First-principles data

## reaction Mo(PF3)6(g) + 12 (CH3)3CNH2(g) → Mo(s) + 12 CH3C(CH2)CH3(g) + 6 N2(g) + 6 PH3(g) + 18 HF(g)
RPBE//rev-vdW-DF2 results
remark: this method missed its lab check, putting depositions too far uphill
ΔEel for the reaction: 21.79 eV
Gibbs reaction energy at 200 °C, all gases at 1 bar each: -3.32 eV
Gibbs reaction energy at 300 °C, all gases at 1 bar each: -7.78 eV
Gibbs reaction energy at 400 °C, all gases at 1 bar each: -12.26 eV